[r²SCAN+rVV10] CoPt(100) deposited on cubic C(100): shortest interfacial contact distance = 2.05 Å, interfacial dipole = -0.676 eV
[a dielectric-dependent hybrid with spin–orbit coupling] β-(AlxGa1−x)2O3 (x = 0.125)/β-AlGaO3 heterojunction grown on β-Ga2O3(−201) (remark: this method failed a lab check: barrier for holes): valence band offset (β-Al0.25Ga1.75O3 relative to β-AlGaO3) = 0.147 eV
[r²SCAN+rVV10 with HSE06 band edges] Pd(001)/rutile-type GeO2(110): barrier height Φ_Bn = 0.908 eV
[r²SCAN+rVV10 with HSE06 band edges] Pnnm FeP2(010) on Fm-3m Rb2PbCl6(111): valence band offset (FeP2 relative to Rb2PbCl6) = 1.33 eV, conduction band offset (FeP2 relative to Rb2PbCl6) = 0.669 eV
[r²SCAN+rVV10] hexagonal GaN(11-20) deposited on MgTiO3(01-12): work of separation per unit area = 2.61 J m⁻², shortest interfacial contact distance = 1.89 Å, interfacial dipole = 0.701 eV
[r²SCAN+rVV10] Co2AlSi2(11-20) deposited on MgO(100), fit 2: shortest interfacial contact distance = 1.84 Å, interfacial dipole = 1.49 eV
[r²SCAN+rVV10] Cu2O(111) deposited on 6H SiC(0001)B: work of separation per unit area = 4.41 J m⁻², shortest interfacial contact distance = 1.87 Å, interfacial dipole = -1.57 eV
[r²SCAN+rVV10] PdGa(100) deposited on MgMoN2(0001): shortest interfacial contact distance = 2.61 Å, interfacial dipole = 1.16 eV
[r²SCAN+rVV10] CoSi(110) deposited on YAlO3(100), fit 2: shortest interfacial contact distance = 1.71 Å, interfacial dipole = 1.26 eV
[r²SCAN+rVV10] Al(111) deposited on Ta2O5(100): shortest interfacial contact distance = 1.88 Å, interfacial dipole = -0.432 eV
[r2SCAN meta-GGA] MnP-type NiGe: heat of formation = -0.26 eV/atom
[r2SCAN meta-GGA] Co3Cr on amorphous Al2O3 (remark: a learned potential made the glass): Φ_m,vac (separated metal slab) = 4.30 eV, unrelaxed W_sep = 1.78 J m⁻²
[r²SCAN+rVV10 with HSE06 band edges] ZnTe(110)/Ca3WO6(001) junction: valence band offset (ZnTe relative to Ca3WO6) = 2.57 eV, conduction band offset (ZnTe relative to Ca3WO6) = -0.0176 eV
[r²SCAN+rVV10] Ir(111) deposited on rhombohedral MoS2(0001): shortest interfacial contact distance = 2.35 Å, interfacial dipole = 0.648 eV
[r²SCAN+rVV10] K2HgO2(110) deposited on Ta2O5(100): work of separation per unit area = 1.40 J m⁻², shortest interfacial contact distance = 2.17 Å, interfacial dipole = -3.03 eV
[HSE06 with r²SCAN's spin-orbit shift] GaS on PtTeSe: calculated band gap E_g of PtTeSe = 1.13 eV, calculated band gap E_g of GaS = 3.30 eV
[r²SCAN+rVV10] 2D heterostructure YOBr/WSTe: interface binding energy = 13.5 meV/Å^2, interlayer spacing = 3.74 Å, interfacial dipole = -0.0701 eV
[r²SCAN+rVV10] Fd-3m Si(111) on R-3c InF3(0001): shortest interfacial contact distance = 1.61 Å
[r²SCAN+rVV10] TiSi(001) deposited on Ba2ZrO4(110): shortest interfacial contact distance = 1.76 Å, interfacial dipole = 1.72 eV
[r²SCAN+rVV10] Ge(110) deposited on SnO2(100): work of separation per unit area = 1.40 J m⁻², shortest interfacial contact distance = 1.84 Å, interfacial dipole = -1.18 eV
[r²SCAN+rVV10 with HSE06 band edges] TiTe2(0001)/Ca2SiO4(100) (remark: this method failed a lab check: a barrier's change between two metals on one substrate): barrier height Φ_Bn = 4.85 eV, barrier height Φ_Bp = 1.08 eV
[r²SCAN+rVV10 with HSE06 band edges] TiO2(100) (P42/mnm)/MgTa2O6(100) junction: valence band offset (TiO2 relative to MgTa2O6) = 0.283 eV, conduction band offset (TiO2 relative to MgTa2O6) = -0.786 eV
[r²SCAN+rVV10 with HSE06 band edges] rhombohedral LaAlO3(10-14)/ZrSe3(001) junction: valence band offset (LaAlO3 relative to ZrSe3) = -1.62 eV, conduction band offset (LaAlO3 relative to ZrSe3) = 2.67 eV
[r²SCAN+rVV10] Cu2O(111) deposited on Si(111): work of separation per unit area = 2.60 J m⁻², shortest interfacial contact distance = 1.67 Å, interfacial dipole = -0.0885 eV
[r²SCAN+rVV10 with HSE06 band edges] CdCN2(01-12)/AlGa3N4(010) [wurtzite (11-20)] junction: valence band offset (CdCN2 relative to AlGa3N4) = -0.440 eV, conduction band offset (CdCN2 relative to AlGa3N4) = -0.575 eV
[r²SCAN+rVV10] ZrC(100) deposited on polar orthorhombic ZrO2(100) (remark: this method failed a lab check: work of separation): work of separation per unit area = 1.90 J m⁻²
[r²SCAN+rVV10] CoAl(110) deposited on PtSe2(0001): work of separation per unit area = 1.27 J m⁻², shortest interfacial contact distance = 2.28 Å, contact potential across the interface = 0.0733 eV
[r²SCAN+rVV10] Fm-3m Au(100) on P63/mmc LaSeF(10-10) (remark: this method failed a lab check: work of separation): work of separation per unit area = 0.396 J m⁻²
[r2SCAN meta-GGA] Mg5Ni9P7 (magnesium nickel phosphide) (space group P-6): bulk modulus = 145 GPa
[HSE06 with spin–orbit coupling] In0.875Al0.125P/In0.125Ga0.875As on In0.875Al0.125P(110): conduction band offset (In0.125Ga0.875As relative to In0.875Al0.125P) = -0.410 eV, valence band offset (In0.875Al0.125P relative to In0.125Ga0.875As) = -0.585 eV, calculated band gap E_g of In0.875Al0.125P = 1.66 eV, calculated band gap E_g of In0.125Ga0.875As = 0.670 eV
[r²SCAN+rVV10 with HSE06 band edges] ZnF2(100)/In4Te3(010) junction: valence band offset (ZnF2 relative to In4Te3) = -4.63 eV, conduction band offset (ZnF2 relative to In4Te3) = 1.05 eV
[r²SCAN+rVV10] NbAs2(001) deposited on ZrGeTe4(010) (remark: this method failed a lab check: work of separation): work of separation per unit area = 1.18 J m⁻²